Calculated properties

Compound  Space group  Theory  Optimally tuned short-range exact-exchange fraction [%]  Spread of the Wannier function used for tuning [Å²]
potassium hexafluoroniobate(V)  #132  an optimally tuned hybrid (PBE-based)  42.5  3.02
fergusonite lutetium orthoniobate  -  an optimally tuned hybrid (PBE-based)  24.1  1.09